DFT results

According to r²SCAN+rVV10, a short-circuited MoN(0001)/AlN(0001)/MoN(0001) capacitor with a wurtzite film and N-terminated electrodes (8 cation planes thick, NiAs-type MoN strained to fit the film, abrupt single-domain model, at the interface that the polarization points away from) (remark: not checked against measurements; an electrode reconstructed) has an areal density of contacts from the film's N to the electrode's N of 10.3 per nm², a shortest length of contacts from the film's N to the electrode's N of 1.43 Å, a mean length of contacts from the film's N to the electrode's N of 1.43 Å, an areal density of contacts from the film's Al to the electrode's N of 5.1 per nm², a shortest length of contacts from the film's Al to the electrode's N of 1.94 Å and a mean length of contacts from the film's Al to the electrode's N of 1.94 Å.